Computed values

orthorhombic CuNb2 (Fmmm, No. 69) / DFT-r2SCAN / shear modulus μ 42 GPa / modulus of elasticity 116 GPa
orthorhombic LaO3Sc / DFT-r2SCAN / shear modulus μ 86 GPa / modulus of elasticity 221 GPa
monoclinic Mg(ClO3)2·2H2O (P2_1/c, No. 14) / r2SCAN+rVV10 / shear modulus μ 15 GPa / modulus of elasticity 38 GPa
rhombohedral Al2O7Sb2Sr (R32, No. 155) / DFT-r2SCAN / shear modulus μ 27 GPa / modulus of elasticity 72 GPa
tetragonal Pd5SiZr (P4/mmm, No. 123) / DFT-r2SCAN / shear modulus μ 67 GPa / modulus of elasticity 178 GPa
hexagonal Mn3N (P6_322, No. 182) / DFT-r2SCAN / shear modulus μ 77 GPa / modulus of elasticity 181 GPa
orthorhombic AuIn5Rh6 (Cmmm, No. 65) / DFT-r2SCAN / shear modulus μ 69 GPa / modulus of elasticity 182 GPa
rhombohedral B2O6SnTi (R-3, No. 148) / r2SCAN+rVV10 / shear modulus μ 56 GPa / modulus of elasticity 146 GPa
trigonal Co2Fe7 (P-3m1, No. 164) / r2SCAN+rVV10 / shear modulus μ 105 GPa / modulus of elasticity 268 GPa
monoclinic Fe4O9Ti2 (Cc, No. 9) / DFT-r2SCAN / shear modulus μ 70 GPa / modulus of elasticity 188 GPa
Co3Ga2 (R-3m) / DFT-r2SCAN / shear modulus μ 49 GPa / modulus of elasticity 131 GPa
tetragonal ordered ZnTe0.75Se0.25 (I-42m, No. 121) / r2SCAN+rVV10 / shear modulus μ 26 GPa / modulus of elasticity 68 GPa